Formula  Space group  Theory  Ratio of the second-largest to the largest principal plasma energy  Planar-surface αs [%]  Visible light transmittance of a film 10 nm thick [%]  −ε1/ε2 at 633 nm  Spectral reflectance at 633 nm [%]  Polarization-dependent reflectance difference (633 nm) [points]
In2Bi3  I-43d  r2SCAN meta-GGA  1  26  17  0.69  73  0